Calculated properties

frohbergite (FeTe2), 300 K by DFT-r2SCAN => ω at 50% κph accumulation (100 nm grains) 88 1/cm, ω at 90% κph accumulation (100 nm grains) 156 1/cm
AlNbO4 (No. 60) by DFT-r2SCAN => specific heat at constant volume at 298 K 0.570 J g⁻¹ K⁻¹
Hf2GaC (No. 194) by DFT-r2SCAN => transition temperature Tc calculated with μ* set to 0.10 0.00 K, transition temperature Tc calculated with μ* set to 0.16 0.00 K
InAl3N4 (No. 8) by DFT-r2SCAN => thermal expansion contribution to the band gap temperature coefficient at 300 K -0.07 meV/K, implicit (lattice dilation) part of the zero-point bandgap correction -43 meV, band gap shift at 300 K due to zero-point and thermal lattice expansion -53 meV
Ca3Ni3Si2 (Pnma) by DFT-PBEsol => temperature coefficient of resistivity at 300 K 0.37 % per K, electrical resistivity at 77 K 6.9 μΩ-cm, resistivity of a 8 nm nanowire along the most favorable of the three axes at 300 K 34 μΩ-cm, current-weighted MFP at 300 K 5.5 nm, Drude lifetime τD at T = 300 K 17 fs, electronic thermal conductivity from the Wiedemann–Franz law at 300 K 15 W/m·K
Ba3Pt2O9 (No. 167) by DFT-r2SCAN => u_rms,∥c(Ba, 298 K) 0.102 Å, root-mean-square displacement of barium perpendicular to the c axis at 298 K 0.090 Å, u_rms,∥c(Pt, 298 K) 0.077 Å, root-mean-square displacement of platinum perpendicular to the c axis at 298 K 0.069 Å, u_rms,∥c(O, 298 K) 0.104 Å, root-mean-square displacement of oxygen perpendicular to the c axis at 298 K 0.099 Å
Sr2ZnS3 (No. 62) by DFT-r2SCAN => √⟨u²⟩ per Cartesian component for Sr at 298 K 0.100 Å, √⟨u²⟩ per Cartesian component for Zn at 298 K 0.099 Å, √⟨u²⟩ per Cartesian component for S at 298 K 0.095 Å
SrGaF5 (No. 15) by DFT-r2SCAN => √⟨u²⟩ per Cartesian component for Sr at 0 K 0.041 Å, √⟨u²⟩ per Cartesian component for Ga at 0 K 0.039 Å, √⟨u²⟩ per Cartesian component for F at 0 K 0.072 Å
Zn2TeSe (No. 8) by r2SCAN+rVV10 and r2SCAN (remark: signs depend on the cell's orientation) => piezoelectric strain coefficient d11 -0.1 pC/N, piezoelectric strain coefficient d12 0.1 pC/N, piezoelectric strain coefficient d13 0.2 pC/N, piezoelectric strain coefficient d15 -0.1 pC/N, piezoelectric strain coefficient d24 0.4 pC/N, piezoelectric strain coefficient d26 0.3 pC/N
Na4VO4(OH) (No. 62) by DFT-r2SCAN => average on-site IFC (Na) 58 N/m, average on-site IFC (V) 834 N/m, average on-site IFC (O) 249 N/m, average on-site IFC (H) 281 N/m
Ca2Cr2O5 (Ima2) by r2SCAN+U and HSE06 => highest polar LO phonon frequency 784 1/cm
Mg2OS (No. 59) by DFT-r2SCAN => specific heat at constant volume at 298 K 0.842 J g⁻¹ K⁻¹
Mg2Sn2As3P (No. 5), 600 K by r2SCAN+rVV10 => grain-interior phonon thermal conductivity parallel to a at 100 nm grain size 2.9 W/m·K, b-axis lattice thermal conductivity of a single 100 nm grain 2.7 W/m·K, κL along c in a single 100 nm grain 2.7 W/m·K
Y4Zr3O12 (No. 2), holes by r2SCAN + SOC => 300 K Seebeck coefficient when doped to 1e+18 carriers per cubic centimeter 713 uV/K, 300 K Seebeck coefficient when doped to 1e+19 carriers per cubic centimeter 515 uV/K, 300 K Seebeck coefficient when doped to 1e+20 carriers per cubic centimeter 320 uV/K, 300 K Seebeck coefficient when doped to 1e+21 carriers per cubic centimeter 144 uV/K
Ca3TeO6 (R-3) by DFT-r2SCAN => √⟨u²⟩ per Cartesian component for Ca at 298 K 0.088 Å, √⟨u²⟩ per Cartesian component for Te at 298 K 0.057 Å, √⟨u²⟩ per Cartesian component for O at 298 K 0.097 Å
BaZrO3 (R-3c), holes by HSE06 + SOC => peak τ-scaled power factor σS²/τ at 300 K 36 ×10¹⁰ W/(m K² s), peak τ-scaled power factor σS²/τ at 600 K 67 ×10¹⁰ W/(m K² s), peak τ-scaled power factor σS²/τ at 900 K 85 ×10¹⁰ W/(m K² s)